[DFT-r2SCAN] Hf2MnIr2NiAl2 [P-4m2]: bulk modulus K = 206 GPa